Calculated properties

CsTlTiF6 (cesium thallium titanium fluoride) in P3m1, No. 156; PBEsol (remark: doubtful); mean electron effective mass: 6.97 electron masses